- Hf1 Si8 Ti1 Zr2 (Amm2), point defect W_Zr, 1 in 8: TM (remark: doubtful: it includes the strain energy of another functional's geometry) substitution energy E_sub 2.56 eV
- Cu2 Hg1 S4 Sn1 (I-42m), point defect Pb_Cu, 1 in 8: r²SCAN substitution energy E_sub 1.34 eV
- As4 Ga2 Sr3 (C2/m), point defect Cd_Ga, 1 in 6: r²SCAN substitution energy E_sub 0.38 eV
- La1 Mg2 Pd2 (I4/mmm), point defect Ce_La, 1 in 5: PBEsol substitution energy E_sub 0.69 eV
- beta-TeO3, point defect Ti_Te, 1 in 8: r²SCAN substitution energy E_sub -2.88 eV
- P1 Rh4 Si1 (R-3m), point defect C_P, 1 in 4: r²SCAN substitution energy E_sub 4.29 eV
- B2 PdAl (Pm-3m), point defect Zr_Pd, 1 in 16: r²SCAN (remark: doubtful) substitution energy E_sub 2.18 eV
- Ga2 Ru1 V5 (P-4m2), point defect Nb_V (site 1 of 2), 1 in 20: r²SCAN substitution energy E_sub 0.36 eV
- Ni4 Sb4 Ti1 Zr2 (I-42m), point defect P_Sb (site 1 of 2), 1 in 12: PBEsol substitution energy E_sub 0.01 eV
- CaF2 (Fm-3m), Cu substituting for Ca, 1 in 8: HSE06 substitution energy E_sub 7.57 eV
- In5Al2NP6 (P1), Ge substituting for P (site 3 of 6), 1 in 12: BEEF-vdW (remark: doubtful: it includes the strain energy of another functional's geometry) substitution energy E_sub 1.99 eV
- In2Al5As5Sb2 (Cm), Ga substituting for In (site 2 of 2), 1 in 6: r²SCAN+rVV10 substitution energy E_sub -0.13 eV